DFT results

intergranular diffusion of Re along the Σ9 (114)[1-10] symmetric tilt boundary in bcc Mo; RPBE (remark: the same calculation in r2SCAN missed its lab check); segregation energy relative to the most stable site in bulk Mo (negative = favourable) -0.53 eV